DFT results

Ba3Sn4Bi in Cmc2_1 by r2SCAN+rVV10 -> mass per unit volume 6.47 g/cc, energy above the lowest-energy combination of other phases 66 meV/atom, cohesive energy of the solid 3.64 eV atom⁻¹, total density of states (TDOS) at EF 0.28 per eV per atom
Ba4Mg in I4/mmm by GGA-PBEsol -> mass per unit volume 3.74 g/cc, energy above the lowest-energy combination of other phases 23 meV/atom, total density of states (TDOS) at EF 1.88 per eV per atom